Calculated properties

When GdNi<sub>2</sub>O<sub>4</sub> in Fd-3m is calculated with DFT-r2SCAN, the centre of the filled O p states is -3.80 eV.
When MoO<sub>4</sub>Sb in Cc is calculated with r²SCAN+U (remark: not an altermagnet), the spin polarisation of a current along its best direction is 0.00 %, the largest altermagnetic splitting is 0.00 eV and the mean altermagnetic splitting is 0.000 eV.
We ran r²SCAN+rVV10 on IrRuSe<sub>6</sub>Ta in Cm and found that its density is 8.58 g/cm³, its energy above competing phases is 55 meV/atom, its cohesive energy is 4.94 eV/atom and its states at Fermi level is 0.07 per eV per atom.
When Cr5Nb2W2O18 in P42nm is calculated with r²SCAN+U, the volume is 10.7 Å³/atom.
When O<sub>2</sub>Si in P3<sub>1</sub>21 is calculated with derived from diffusion Monte Carlo on cohesion (with LDA's fixed nodes) and from the RPA on formation and cohesion (on r²SCAN's orbitals), the shortfall of the RPA's cohesive energy is 0.37 eV per atom.
We ran DFT-r2SCAN on Mn3RhSi in P213 and found that its magnetic moment is 0.68 μB/atom.
When Ru3Bi5 in Cmce is calculated with r²SCAN+rVV10, the density is 10.79 g/cm³, the energy above competing phases is 61 meV/atom, the cohesive energy is 4.04 eV/atom and the states at Fermi level is 0.46 per eV per atom.
We ran DFT-r2SCAN on GeSiSn<sub>2</sub> in P4/nmm and found that its density is 6.14 g/cm³, its energy above competing phases is 334 meV/atom, its cohesive energy is 3.43 eV/atom and its states at Fermi level is 0.47 per eV per atom.
When FGe<sub>2</sub>S<sub>4</sub> in P2 is calculated with r²SCAN+rVV10, the formation energy is -0.74 eV/atom.
We ran DFT-r2SCAN on a Mn2Rh2H(001) slab in Cmce, No. 64 and found that its work function is 4.54 eV.
We ran r²SCAN+rVV10 on Se<sub>5</sub>Zr<sub>3</sub> in P2<sub>1</sub> and found that its density is 5.77 g/cm³, its energy above competing phases is -3 meV/atom, its cohesive energy is 5.52 eV/atom and its states at Fermi level is 0.38 per eV per atom.
We ran DFT-r2SCAN on PbHfO4 in P2/c and found that its volume is 13.0 Å³/atom.
When BaCoTe3 in P21/c is calculated with DFT-r2SCAN, the density is 6.11 g/cm³, the energy above competing phases is 87 meV/atom, the cohesive energy is 3.58 eV/atom and the states at Fermi level is 0.38 per eV per atom.
We ran DFT-r2SCAN on FeNTi<sub>2</sub> in P4/nmm (remark: the magnetic order is undecided) and found that its largest atomic moment is 2.52 μB, its magnetisation is 0.45 T, its size of the spin polarisation at Fermi level is 8 % and its lead of parallel spins over the best other order is 2 meV per magnetic atom.
We ran r²SCAN+U on CoO<sub>2</sub>Zn in R3m and found that its volume is 11.9 Å³/atom.
We ran DFT-r2SCAN on CuPtTa in Pnma and found that its formation energy is -0.33 eV/atom.
When the L21 MnRh<sub>2</sub>Si (331) surface is calculated with DFT-r2SCAN, the surface energy is 1.87 J/m2.
We ran r²SCAN+rVV10 on CdCo<sub>2</sub>NbP<sub>3</sub> in Amm2 and found that its formation energy is -0.57 eV/atom.
We ran DFT-r2SCAN on CaN<sub>2</sub>Tc in I-42d and found that its largest atomic moment is 0.29 μB, its magnetisation is 0.00 T, its size of the spin polarisation at Fermi level is 0.00 % and its lead of parallel spins over the best other order is -5 meV per magnetic atom.
We ran DFT-HSE06 on Nb<sub>2</sub>O<sub>8</sub>Ta in C2/m and found that its calculated band gap is 3.78 eV.
We ran DFT-HSE06 on MoO<sub>3</sub>Y in Pnma and found that its calculated band gap is 2.70 eV.
We ran r²SCAN+rVV10 on Cu<sub>3</sub>O<sub>5</sub>Sn<sub>2</sub> in C2/m and found that its magnetic moment is 0.00 μB/atom.
When BiB3O6 in C2 (temperature: 300) is calculated with Boltzmann equation in the hybrid HSE06 (remark: relaxed again to a b axis 13% longer than its try's), the mean lattice thermal conductivity at 300 K by the Boltzmann equation in HSE06 is 3.76 W/(m K), the lattice thermal conductivity in its worst direction at 300 K by the Boltzmann equation in HSE06 is 1.45 W/(m K), the ratio of the best direction's lattice thermal conductivity to the worst's at 300 K by the Boltzmann equation in HSE06 is 4.56, the mean width of the phonons, as a share of their frequency, at 300 K by the Boltzmann equation in HSE06 is 5.20 % and the share of the lattice thermal conductivity that is tunnelling between modes at 300 K by the Boltzmann equation in HSE06 is 8.00 %.
When B<sub>5</sub>C<sub>36</sub>N<sub>5</sub> in P3m1 is calculated with DFT-r2SCAN, the bulk modulus is 143 GPa.
We ran r²SCAN+rVV10 on Bi<sub>2</sub>CdS<sub>4</sub> in C2/m and found that its density is 6.40 g/cm³, its energy above competing phases is -1 meV/atom and its cohesive energy is 3.21 eV/atom.
We ran r²SCAN with spin-orbit coupling in second variation on TcMn4OsZn2C in No. 47 and found that its orbital moment of the most magnetic atom in r2SCAN is -0.001 μB.
When the RhV (101) surface in P4/mmm is calculated with DFT-r2SCAN, the surface energy is 2.51 J/m2.
We ran DFT-r2SCAN on BBeW in P-6m2 and found that its density is 12.21 g/cm³, its cohesive energy is 6.27 eV/atom and its states at Fermi level is 0.251 per eV per atom.
We ran DFT-r2SCAN on Bi2Ru2O7 in Fd-3m and found that its volume is 12.5 Å³/atom.
When Y2IrO5 in P21/c is calculated with DFT-r2SCAN, the formation energy is -2.72 eV/atom.
When BiCr<sub>2</sub>Si in Pbcm is calculated with the learned potential PET-OMATPES, at its own relaxed structure and not DFT's, the volume in a learned potential, at its own relaxed structure is 17.77 Å³ per atom, the formation energy in a learned potential, at its own relaxed structures is -0.120 eV per atom and the energy above rivals in a learned potential, at its own relaxed structures is 130 meV per atom.
When Al<sub>2</sub>O<sub>6</sub>RuV in P-1 is calculated with r²SCAN+U, the volume is 10.5 Å³/atom.